adsorbed CH2CH on θ-CuAl2(101) with mixed Al/Cu termination by rev-vdW-DF2 → sum of net atomic Bader charges over the adsorbate -0.78 e, adsorbate-induced work function change, one adsorbate per 1.41 nm² -0.18 eV, highest harmonic wavenumber of the adsorbate 3076 cm⁻¹